crystal, symmetry, case, experiment, functional, result
BaHoFe2O5, P4/mmm, -, -, r²SCAN, density 7.24 g/cm3
hexagonal ZnCsSb, P-6m2, -, -, r²SCAN+rVV10, volume per atom 35.5 Å^3/atom
orthorhombic Ga2Cs2As2O7, Imm2, -, -, r²SCAN+rVV10, volume per atom 19.3 Å^3/atom
monoclinic YAgTe2O6, P21/c, temperature: 300, -, "Boltzmann equation in PET-MAD, on a structure that the potential relaxed and DFT didn't", "relative weight of the Wigner coherence term in κ_lat at room temperature (BTE with an ML interatomic potential) 41 %; relative contribution of four-phonon processes to the scattering of heat-carrying modes at room temperature, from the Boltzmann transport equation with a machine-learned potential 18 %; phonon mean free path at 50% cumulative lattice thermal conductivity at room temperature (BTE, machine-learning potential) 1.2 nm"
orthorhombic In4Sr5N2, Immm, -, -, r²SCAN+rVV10, formation energy per atom -0.66 eV/atom
rhombohedral InLuF6, R-3, -, -, the learned potential PET-MAD (at r²SCAN's structures), ML-potential formation energy E_form -3.589 eV/atom; machine-learned force field energy relative to decomposition products of other compositions 25 meV per atom; pressure predicted by a machine-learning interatomic potential for the DFT-relaxed cell -0.8 GPa
orthorhombic TiCs2O2F2, Imm2, -, -, r²SCAN+rVV10, density 4.92 g/cm3; cohesive energy 5.08 eV/atom
boric oxide-I, -, -, density 2.56 g/cm³ (B2O3-I (hexagonal)), HSE06, calculated minimum vertical gap between the valence and conduction bands 8.63 eV; density 2.42 g/cm3